Calculated properties

## cubic Zn₄Se₅O₃ [P4̄3m]
MACE-MPA-0 (machine-learned potential) results
remark: doubtful: the cell and its end members may not have kept one structure
energy of mixing from ZnO2 and ZnSe2 in the Fm-3m structure: 129.6 meV/atom

## Zn2Se3O [Pn-3m]
DFT (PBEsol) results
remark: doubtful: the cell and its end members may not have kept one structure
energy of mixing from ZnO2 and ZnSe2 in the Fm-3m structure: 103.8 meV/atom